hybrid DFT (HSE06) predicts that a (110) slab of MgYAuAg (F-43m) (t_film = 7.3 Å) has a density of states within about 0.2 eV of the Fermi level of 0.512 states/eV per atom.
hybrid DFT (HSE06) gives MnAuAg (I4mm) a density of states within about 0.2 eV of the Fermi level of 0.320 states/eV per atom, a spin polarisation near the Fermi level of -23.41 % and a largest spin moment on one atom of 4.416 μB.
hybrid DFT (HSE06) gives Pt₂PdSi₄ (R-3m) a density of states within about 0.2 eV of the Fermi level of 0.258 states/eV per atom.
BEEF-vdW predicts that Ti₂RuNi₂Al₅ (P4/mmm) has a density of states within about 0.2 eV of the Fermi level of 0.592 states/eV per atom.
hybrid DFT (HSE06) predicts that a (111) slab of Ir₃Rh (Pm-3m) (t_film = 8.8 Å) (remark: doubtful) has a density of states within about 0.2 eV of the Fermi level of 0.845 states/eV per atom.
DFT (r2SCAN) predicts that a (100) slab of BaMnRuP₂ (I-4m2) (t_film = 5.8 Å) has a density of states within about 0.2 eV of the Fermi level of 0.598 states/eV per atom, a spin polarisation near the Fermi level of -25.10 % and a largest spin moment on one atom of 3.443 μB.
DFT-PBEsol predicts that a (10-11) slab of Nb₆Ni₇ μ phase (t_film = 8.2 Å) has a density of states within about 0.2 eV of the Fermi level of 1.160 states/eV per atom.
BEEF-vdW gives a thin film exposing the (311) face of NiSi₂ (nickel disilicide) (~15 Å thick, outermost Si replaced by Al) a density of states within about 0.2 eV of the Fermi level of 0.330 states/eV per atom.